| Crystal | System | Theory | Remark | Thermochemical threshold energy at 0 K [eV] |
|---|---|---|---|---|
| the gas-phase dissociative electron attachment e⁻ + Rh(MeCp)(cod) → Rh(cod)⁻ + MeCp | cod: 1,5-cyclooctadiene | PBE0-D3(BJ)//ωB97X-D3(BJ) | not checked against measurements; a ground state's spin is unsure | 3.85 |
| the gas-phase dissociative ionization e⁻ + AlH(OMe)2 → AlH(OMe) + OCH3⁺ (rearranged) + 2 e⁻ | - | PBE0-D3(BJ)//ωB97X-D3(BJ) | not checked against measurements | 11.98 |
| electron-induced loss of a singly charged fluorine cation from gas-phase GeHFCl2 leaving neutral GeHCl2 and 2 free electrons | - | CCSD(T)//ωB97X-D3(BJ) | not checked against measurements | 22.70 |
| polar dissociation of an isolated ScCl3(C2H4) molecule to ScCl3⁻ and C2H4⁺ by electron impact | - | PBE0-D3(BJ)//ωB97X-D3(BJ) | not checked against measurements | 9.18 |
| gas-phase dissociative electron attachment e⁻ + iPrCpH → C5H5 (SMILES [C]1=CC=CC1) + iPr⁻ | parent molecule: 1-isopropylcyclopentadiene | ωB97M-V//ωB97X-D3(BJ) | not checked against measurements | 4.76 |
| ion-pair production in the gas phase (e + SOCl → SCl⁺ + O⁻ + e) | - | r2SCAN-D4//ωB97X-D3(BJ) | not checked against measurements | 12.99 |
| reaction HfF2(NH3)(g) + e⁻ → HfF(NH3)⁻(g) + F(g) | - | ωB97M-V//ωB97X-D3(BJ) | not checked against measurements; the spin-orbit correction may lower a closed shell slightly too much; a ground state's spin is unsure | 6.69 |
| MoCl⁺ formation from gas-phase MoCl2 (e⁻ + MoCl2 → MoCl⁺ + Cl + 2e⁻) | - | r2SCAN-D4//ωB97X-D3(BJ) | not checked against measurements | 12.27 |
| gas-phase dissociative ionization e⁻ + Zn(tBu) → Zn + tBu⁺ + 2 e⁻ | - | B2GP-PLYP-D3(BJ)//ωB97X-D3(BJ) | not checked against measurements | 6.98 |
| the gas-phase dissociative electron attachment e⁻ + OsI2 → OsI⁻ + I | - | B2GP-PLYP-D3(BJ)//ωB97X-D3(BJ) | not checked against measurements; includes a large, rough spin-orbit shift | 1.17 |
| dissociative electron ionisation of isolated Pt(PF3) (products: Pt⁺, PF3, 2 e⁻) | - | r2SCAN-D4//ωB97X-D3(BJ) | not checked against measurements; includes a large, rough spin-orbit shift | 12.42 |
| dissociative attachment process e + PI2 → I⁻ + PI in the gas phase | - | ωB97M-V//ωB97X-D3(BJ) | not checked against measurements | -0.95 |